Calculated properties

PET-MAD-S 1.6 (machine-learned potential) predicts that Tl3AsSeS2 (Cm) (remark: doubtful: the cell and its end members may not have kept one structure) has an energy of mixing from Tl3AsS3 and Tl3AsSe3 in the R3m structure of 0.958 meV/atom.